Calculated properties

At the HSE06//r2SCAN+rVV10 level, amorphous HfO2 with 6.7 OH per nm², after replacing 1.7 OH per nm² by Br (1.20 nm² cell) (remark: a rebuilt layer, which a real surface needn't reach; one patch of a glass that a learned potential made) shows a vacuum level shift relative to the unmodified surface, referenced to the electrostatic potential deep in the slab of 0.99 eV. According to r²SCAN, an O vacancy near the interface of amorphous Al2O3 on amorphous InGaZnO4 (4.2 Å into the amorphous Al2O3 from interface 2, at a site bonded to 3 Al, Fermi level at the VBM of amorphous InGaZnO4, against O2 molecules) (remark: one site in one model; not converged with the cell's size; not checked against measurements) has a ΔH_f (q = 0) of 6.70 eV.